Calculated properties

At the r2SCAN+rVV10 level, Rb3Sm2AcTe6 [C2/m] shows a distance to the next valence band of 0.00 eV.

At the r²SCAN level, SrSnTeO6 [P-31c] shows a distance to the next valence band of 0.00 eV.

At the r²SCAN level, Hf2ON2 [P1] shows a distance to the next valence band of 0.09 eV.

At the r2SCAN+rVV10 level, SbOF [P2_1/m] shows a distance to the next valence band of 1.45 eV.

According to r²SCAN, CaWO4 [I41/amd] has a distance to the next valence band of 0.03 eV.

According to r2SCAN+rVV10, CsAgDyCl5 [C2/c] has a distance to the next valence band of 0.11 eV.

According to r2SCAN+rVV10, C4H4ClN3 [P21/c] has a distance to the next valence band of 0.00 eV.

According to r²SCAN, BeTe [F-43m] has a distance to the next valence band of 0.00 eV.

At the r2SCAN+rVV10 level, Rb6CaBr8 [R-3] shows a distance to the next valence band of 0.00 eV.

According to r2SCAN+rVV10, C15H15BrN2O3 [P-1] has a distance to the next valence band of 0.02 eV.

According to r2SCAN+rVV10, CsLi2HoI6 [R-3] has a distance to the next valence band of 0.00 eV.

At the r²SCAN level, Zr2N2S [P63/mmc] shows a distance to the next valence band of 0.70 eV.